CsLuO8Se2 (P-3) by DFT-r2SCAN → convex hull distance ΔE_hull 0.0 meV atom⁻¹, atomization energy per atom 4.42 eV/atom, mass per unit volume 4.40 g cm⁻³
AsS3Ta3 (P63/m) by DFT-r2SCAN → 5d-projected local density of states at the Fermi level per eV per tantalum atom 0.64, 4s-projected local density of states at the Fermi level per eV per arsenic atom 0.004, 4p-projected local density of states at the Fermi level per eV per arsenic atom 0.14, 3p-projected local density of states at the Fermi level per eV per sulfur atom 0.13
AgSe8Ti4 (R-3m) by DFT-r2SCAN → B0 38 GPa
O3-lithium titanium disulfide by DFT-r2SCAN → n(Ti 3d) per atom summed over filled states 2.7, band center ε_3d − EF of occupied Ti states -3.17 eV, n(S 3p) per atom summed over filled states 4.9, band center ε_3p − EF of occupied S states -4.17 eV